DFT results

Within r²SCAN, In4Rh2Ti5 in Pbam is found to have a n(In 5p) per atom summed over filled states of 2.5 and an occupied In 5p band centre relative to EF of -3.25 eV.
Sn2Ag3La in C2/m was studied in r²SCAN, where its n(La 5d) per atom summed over filled states equals 2.2, its occupied La 5d band centre relative to EF equals -2.34 eV, its n(La 4f) per atom summed over filled states equals 0.2, its occupied La 4f band centre relative to EF equals -1.65 eV, its n(Ag 4d) per atom summed over filled states equals 9.8 and its occupied Ag 4d band centre relative to EF equals -5.01 eV.
Ge7Si25 in P1 was studied in r²SCAN, where its n(Ge 4s) per atom summed over filled states equals 1.3, its occupied Ge 4s band center relative to the valence band maximum equals -9.32 eV, its n(Ge 4p) per atom summed over filled states equals 2.8, its occupied Ge 4p band center relative to the valence band maximum equals -3.60 eV, its n(Si 3p) per atom summed over filled states equals 2.8 and its occupied Si 3p band center relative to the valence band maximum equals -3.79 eV.
NpCu2Li2Se4 in C2/m was studied in r²SCAN, where its n(Cu 3d) per atom summed over filled states equals 9.7, its occupied Cu 3d band center relative to the valence band maximum equals -2.27 eV, its n(Np 6d) per atom summed over filled states equals 2.4, its n(Np 5f) per atom summed over filled states equals 4.0, its occupied Np 5f band center relative to the valence band maximum equals -1.27 eV and its n(Se 4p) per atom summed over filled states equals 4.8.
Sc2La2Si2C in I4/mmm was studied in r²SCAN, where its n(C 2p) per atom summed over filled states equals 3.3 and its occupied C 2p band centre relative to EF equals -2.23 eV.
Al3Y3Si in Imm2 was studied in r²SCAN, where its n(Y 4d) per atom summed over filled states equals 2.1, its occupied Y 4d band centre relative to EF equals -1.63 eV, its n(Al 3p) per atom summed over filled states equals 2.4, its occupied Al 3p band centre relative to EF equals -2.30 eV, its n(Si 3p) per atom summed over filled states equals 3.1 and its occupied Si 3p band centre relative to EF equals -3.12 eV.
Within r²SCAN, Sn2AgSc in P4/mmm is found to have a n(Sc 3d) per atom summed over filled states of 2.0, an occupied Sc 3d band centre relative to EF of -1.98 eV, a n(Ag 4d) per atom summed over filled states of 9.8, an occupied Ag 4d band centre relative to EF of -5.23 eV, a n(Sn 5s) per atom summed over filled states of 1.5 and an occupied Sn 5s band centre relative to EF of -7.53 eV.
RhEu2SbO7 in Imma was studied in r²SCAN, where its n(Sb 5s) per atom summed over filled states equals 0.7, its occupied Sb 5s band centre relative to EF equals -9.49 eV, its n(Sb 5p) per atom summed over filled states equals 1.1, its occupied Sb 5p band centre relative to EF equals -6.38 eV, its n(O 2p) per atom summed over filled states equals 4.9 and its occupied O 2p band centre relative to EF equals -4.01 eV.